When Os on Al's site in α-Al2O3 (space group R-3c) (charge 0, spin 1/2, about C3 symmetry, nucleus: O with 4 Al at 1.84 to 1.98 Å, 3.85 Å from the atom with the most spin, mean of 3 alike) is calculated with HSE06, the a_iso(¹⁷O) is -1.46 MHz, the ¹⁷O dipolar hyperfine coupling T (A∥ = a_iso + 2T) is -0.40 MHz, the ¹⁷O CQ is 2.27 MHz, the asymmetry parameter η is 0.40, the atomic spin population (Voronoi partitioning) is 0.001 electrons and the Np↑ − Np↓ in the atom's PAW sphere is 0.001 electrons.
We ran HSE06 on the Lu-Cu pair (Lu_Hf–Cu_i) in m-hafnium dioxide (charge -1, spin 1/2, about C1 symmetry, nucleus: O with 1 Cu at 1.96 Å, 2 Hf at 2.07 to 2.11 Å and 1 Lu at 2.22 Å, 1.96 Å from the atom with the most spin) (remark: this charge is never the stable one) and found that its a_iso(¹⁷O) is -27.3 MHz, its ¹⁷O dipolar hyperfine coupling T (A∥ = a_iso + 2T) is -12.2 MHz, its ¹⁷O CQ is -2.33 MHz, its asymmetry parameter η is 0.61, its atomic spin population (Voronoi partitioning) is 0.073 electrons and its s-orbital spin population in the atom's PAW sphere is 0.003 electrons.